[r²SCAN] Ca6Si2SO (C2/m) (remark: doubtful: the cell and its end members may not have kept one structure): energy of mixing ΔE_mix (reference states: Ca3SiO and Ca3SiS, both in space group Imma) = 38.80 meV atom⁻¹